Simulation summary

Calculations on Nb3SI4Cl3 in P3m1 with r2SCAN+rVV10 yield a size of the S NMR quadrupolar coupling C_Q of 4.74 MHz, a highest zero-field quadrupole resonance frequency of the S nuclei of 2.37 MHz, a V_zz(Cl) of -5.76 ×10²¹ V/m², an asymmetry parameter of the electric field gradient at Cl of 0.16, a size of the Cl NMR quadrupolar coupling C_Q of 11.4 MHz and a highest zero-field quadrupole resonance frequency of the Cl nuclei of 5.72 MHz.
Calculations on KAg2NpBr8 in P-1 with r2SCAN+U yield a Np 5f-band center vs. E_F (occupied states) of -1.72 eV, a number of electrons in occupied 4p states per Br atom of 5.4 and a Br 4p-band center vs. E_F (occupied states) of -2.16 eV.